Simulation summary

formula	case	method	TS distance between the C and In atoms that become bonded [Å]	TS distance between the Ga and P atoms that become bonded [Å]	R(Ga-C) in the transition-state geometry, bond broken [Å]	lower bound on the imaginary frequency of the transition state [1/cm]
otherwise clean InP(110) surface	reaction Ga(CH3)2* → GaCH3* + CH3* (decomposition of an adsorbed fragment; the group's CH3 moves to a surface In atom that is bonded to its site, and its Ga atom bonds to a surface P atom that is two bonds from its site) at two bonded surface atoms (In-CH3 and P-Ga(CH3)2), periodic surface cell, 1.47 nm²	r²SCAN+rVV10	2.33	2.48	2.45	140